Calculated properties

Zn3Cu (space group Pmmm)
functional: DFT (PBEsol)
B<sub>0</sub>: 108 GPa

Ga<sub>4</sub>Al<sub>2</sub>N<sub>4</sub>SbP (space group Cm, monoclinic)
functional: r2SCAN meta-GGA
average bond length from Al to its 2 closest atoms: 1.923 Å

Na<sub>2</sub>Pd<sub>3</sub>Se<sub>4</sub> (space group Fmmm, orthorhombic)
functional: rMS-RPBEl
E<sub>form</sub>: -0.58 eV per atom

SrHfAu<sub>2</sub> (space group P4/mmm, tetragonal)
functional: WC
DOS within ~0.2 eV of E<sub>F</sub>: 0.754 states/eV per atom